Calculations on TiTeS (P-3m1) with r²SCAN+rVV10 yield a volume of 23.8 Å³ per atom. Calculations on PbTi$_4$C$_3$ (P6$_3$/mmc, no. 194) with r²SCAN yield a volume of 12.8 Å³ per atom. Calculations on AgYGe (P$\bar{6}$2m, no. 189) with r²SCAN yield a shear modulus of 57 GPa and a Young's modulus of 141 GPa. With r²SCAN, we obtain for IrNiCa$_2$O$_6$ (P2$_1$/c, no. 14) a net magnetic moment of 0.00 μB per atom.